Simulation summary

Ga4InAgS4Se4 (space group P-42m, #111) by r²SCAN (remark: without LO-TO splitting) → maximum zone-center phonon frequency (no LO-TO splitting) 349 cm⁻¹
Ni2Ti (space group Cmcm, #63) by GGA-PBEsol (remark: without LO-TO splitting) → maximum zone-center phonon frequency (no LO-TO splitting) 287 cm⁻¹
Ge3Sc2SeTe5 (space group R3m, #160) by rVV10 (remark: without LO-TO splitting) → maximum zone-center phonon frequency (no LO-TO splitting) 239 cm⁻¹
NbTa2C2 (space group R-3m), on the lattice of NbV2C2 by MACE-MPA-0 (machine-learned potential) (remark: without LO-TO splitting) → maximum zone-center phonon frequency (no LO-TO splitting) 772 cm⁻¹
RhIn2 (space group Cmc21), -1.5% uniaxial strain along [001] by MACE-MPA-0 (machine-learned potential) (remark: without LO-TO splitting) → maximum zone-center phonon frequency (no LO-TO splitting) 199 cm⁻¹
IrCsRb2O6 (space group Fm-3m, #225) by GGA-PBEsol (remark: without LO-TO splitting) → maximum zone-center phonon frequency (no LO-TO splitting) 786 cm⁻¹
ZnCd3Se4 (space group Amm2, #38) by r²SCAN (remark: without LO-TO splitting) → maximum zone-center phonon frequency (no LO-TO splitting) 195 cm⁻¹
Hf3Sn (space group Pm-3m), on the lattice of Ti3Sn by GGA-PBEsol (remark: without LO-TO splitting) → maximum zone-center phonon frequency (no LO-TO splitting) 223 cm⁻¹
AlGaBeSe4 (space group I-4, #82) by GGA-PBEsol (remark: without LO-TO splitting) → maximum zone-center phonon frequency (no LO-TO splitting) 491 cm⁻¹
Cu3Au-type Pt3Ti by r²SCAN (remark: without LO-TO splitting) → maximum zone-center phonon frequency (no LO-TO splitting) 171 cm⁻¹
CdZn2PbSe2Te2 (space group Cm, #8) by GGA-PBEsol (remark: without LO-TO splitting) → maximum zone-center phonon frequency (no LO-TO splitting) 227 cm⁻¹
BaTe3 (space group C2/m, #12) by GGA-PBEsol (remark: without LO-TO splitting) → maximum zone-center phonon frequency (no LO-TO splitting) 127 cm⁻¹
AlBN2 (space group P3m1, #156), under biaxial strain of +1% in the (0001) plane by GGA-PBEsol (remark: without LO-TO splitting) → maximum zone-center phonon frequency (no LO-TO splitting) 1018 cm⁻¹
TaAgO3 (space group R-3c, #167) by HSE06 (remark: without LO-TO splitting) → maximum zone-center phonon frequency (no LO-TO splitting) 944 cm⁻¹
TiHfS2Se2 (space group C2/m, #12) by optB88-vdW (remark: without LO-TO splitting) → maximum zone-center phonon frequency (no LO-TO splitting) 318 cm⁻¹
AlIn4P4Sb (space group Imm2, #44) by GGA-PBEsol (remark: without LO-TO splitting) → maximum zone-center phonon frequency (no LO-TO splitting) 385 cm⁻¹